{"formula": "ordered SrRu2Si0.5Ge1.5", "sg": "Amm2, #38", "xc": "PET-OMat-S (machine-learned potential)", "bulk modulus B0 [GPa]": 73}
{"formula": "Cu3Rh6Si2Sn", "sg": "Immm, #71", "xc": "DFT-LDA", "remark": "doubtful: it includes the strain energy of another functional's geometry", "formation energy referenced to the Fm-3m phases of Rh2CuSi and Rh2CuSn [meV/atom]": 9.631}
{"formula": "Ag5Pt", "sg": "Pmmm, #47", "xc": "r²SCAN", "DOS near EF (about ±0.2 eV) [states/eV per atom]": 0.273}
{"formula": "Rh2Sc2Zn", "sg": "Immm, #71", "xc": "r²SCAN", "electron-phonon interaction constant lambda": 0.392, "300 K electron mean free path [nm]": 6.397}
{"formula": "MnN2Sn", "sg": "I-42d, #122", "case": "on the lattice of ZnSnN2", "xc": "PBEsol+DMFT", "largest persistent d-electron local moment in the paramagnet [μB]": 4.678, "max. instantaneous d moment [μB]": 4.714}
{"formula": "La4P3Se", "sg": "I4/mmm, #139", "xc": "LAK", "calculated band gap Eg [eV]": 0.00}
{"formula": "TaCo5", "sg": "Cmmm", "case": "on the lattice of TaRh5", "xc": "optB88-vdW", "calculated band gap Eg [eV]": 0.00}
{"formula": "AsSeSn", "sg": "Pnna, #52", "xc": "PET-OMat-S+D3(BJ) (machine-learned potential)", "formation energy [eV atom⁻¹]": -0.16}
{"formula": "VRu2Si", "sg": "Fm-3m", "case": "at 5 GPa", "xc": "WC", "remark": "not the ground state", "DOS near EF (about ±0.2 eV) [states/eV per atom]": 0.791, "mean carrier speed at the Fermi energy [10⁵ m/s]": 2.083, "degree of spin polarisation around EF [%]": 72.64, "highest spin magnetic moment among all atomic sites [μB]": 0.768}
{"formula": "AlLiMg2Se4", "sg": "Cm, #8", "xc": "r²SCAN", "lowest zone-center optical phonon frequency (negative if imaginary) [cm⁻¹]": 53.75, "average high-frequency dielectric constant": 4.425, "mean long-wavelength refractive index": 2.103}
{"formula": "AgO3Ru", "sg": "Pmmm, #47", "xc": "HSE", "formation energy [eV atom⁻¹]": -0.53}
{"formula": "KO", "sg": "P63/mmc", "xc": "DSH", "calculated Eg (direct) [eV]": 7.197}
{"formula": "Cd4HgS4Te", "sg": "Imm2", "case": "-2% biaxial strain in the (001) plane", "xc": "PET-OMat-S (machine-learned potential)", "V/N [Å3/atom]": 27.8}
{"formula": "NbS", "sg": "Cm, #8", "xc": "r²SCAN", "a [Å]": 8.633, "b lattice parameter [Å]": 3.260, "cell parameter along the c axis [Å]": 4.904, "mass per unit volume [g/cm3]": 6.202, "mean nearest-neighbour distance [Å]": 2.452, "interaxial angle β in the conventional cell [°]": 104.1}
{"formula": "Sn2TiS3Se3", "sg": "R3", "xc": "rVV10", "remark": "doubtful: the gap is so narrow that the bands may be crossed or inverted", "calculated band gap Eg [eV]": 0.02}
{"formula": "InGaAs2O8", "sg": "C2", "xc": "MACE-MPA-0 (machine-learned potential)", "V/N [Å3/atom]": 18.1}